Within optB88-vdW on rev-vdW-DF2 geometries, an ordered monolayer of the carboxylic acid C9H18O2 (R-COOH → RCOO* + ½ H2, R = octyl) on bare Cu(100) (4.51 molecules per nm², 2 per cell) (remark: not checked against measurements; noisy by about 0.05 eV) is found to have a surface work function prior to functionalisation of 4.83 eV.
Within DFT-r2SCAN, a Zn atom (bonded to 4 O at 1.89 to 2.10 Å) in low-density amorphous InGaZnO4 (5.53 g/cm³) (defect-free, quenched sample 7) (remark: such values missed their lab check; a learned potential made the glass) is found to have a ⁶⁷Zn quadrupole coupling C_Q (eQV_zz/h) of -19.3 MHz and a quadrupolar asymmetry of 0.72.
Within rev-vdW-DF2, W((CH3)3CN)2(CH3NCH2)(N(CH3)2) adsorbed on Si-terminated tetragonal WSi2(112) is found to have a maximum C-C bond length within the adsorbate of 1.54 Å.
Within transition-state theory on optB88-vdW//r²SCAN+rVV10, 1-octanethiol adsorbed on bare tungsten(110) (1.48 nm² cell) (remark: not checked against measurements) is found to have a k_B T² d ln k_des/dT for molecular desorption at 250 °C of 2.28 eV, a 150 °C rate constant for desorption as the intact molecule, as log10(k/s⁻¹) of -7.1, a 250 °C rate constant for desorption as the intact molecule, as log10(k/s⁻¹) of -1.8, a 350 °C rate constant for desorption as the intact molecule, as log10(k/s⁻¹) of 1.7 and a 450 °C rate constant for desorption as the intact molecule, as log10(k/s⁻¹) of 4.2.
Within ωB97M-V//PBE0-D3(BJ), the gas-phase reaction SiF3(SMe) → SiF3 + SMe (remark: not checked against measurements) is found to have a bond dissociation energy at 298 K (as an enthalpy) of 394.1 kJ mol⁻¹, a reaction Gibbs free energy at 298 K and 1 bar of 345 kJ mol⁻¹, a reaction Gibbs free energy at 500 K and 1 bar of 311 kJ mol⁻¹ and a reaction Gibbs free energy at 700 K and 1 bar of 277 kJ mol⁻¹.
adsorbed TiCl2 on the Si termination of C49-TiSi2(021) (indexed with a < c < b) was studied in rev-vdW-DF2 (remark: this method missed its lab check), where its formation energy, ΔE_form, using solid Ti, HCl gas and H2 gas as references equals -3.82 eV.
Within ωB97M-V//ωB97X-D3(BJ), the dissociation of gas-phase SiOClBr⁺ into SiOBr⁺ and Cl (remark: not checked against measurements) is found to have an energy of dissociation at 0 K of 2.87 eV.
the second transition state in the aqueous cleavage of the Si-O bond of Si(CH3)2-O in the ring Si(CH3)2O(SiH2O)2 (a cluster model of a low-k organosilicate) by F⁻ (3 further explicit waters, etchant at 1 mol/L, associative path; at this point: Si-O breaks) was studied in B3LYP-D4/C-PCM, where its r(Si–O_leaving) equals 2.149 Å and its abs(ν_imag) equals 76 cm^-1.
Within r²SCAN + SOC + Boltzmann transport, δ-Pd2Al3 (P-3m1, #164) (remark: the same calculation in r2SCAN missed its lab check) is found to have an electron-phonon resistivity at 373 K along [100] of 7.38 μΩ·cm, a c-axis phonon-limited resistivity at 373 K of 10.5 μΩ·cm and a direction-averaged phonon-limited resistivity at 373 K of 8.19 μΩ·cm.
Within TASK, near-interfacial V_O in an amorphous HfO2/In3GaZn2O8 bilayer, both layers amorphous (0.1 Å into the amorphous HfO2 from interface 1, at a site bonded to 2 Hf + 1 Zn) (remark: one site in one model; shallow levels aren't counted; a lower structure may be missing) is found to have an only stable charge state within the gap of amorphous In3GaZn2O8 of 2 e.
the gas-phase dissociation GeMe3(OMe) → GeMe2(OMe) + CH3 was studied in r²SCAN-D4//ωB97X-D3(BJ) (remark: not checked against measurements), where its bond dissociation energy (BDE) at 0 K equals 3.12 eV.
Within rev-vdW-DF2 on r²SCAN+rVV10 geometries, single Cu atom on S-deficient freestanding monolayer 1H-MoS2, two neighbouring S atoms removed from the top surface (remark: the same calculation in r2SCAN+rVV10 missed its lab check) is found to have a −ΔE_ads at the most stable site, relative to the free atom of 2.94 eV, a saddle-point energy for passing through, measured from the free-atom limit of 0.86 eV, an energy change from an adatom on the pristine sheet to the most stable site of -1.59 eV and a transition-state energy of through-layer migration, adatom on the pristine layer as reference of 2.22 eV.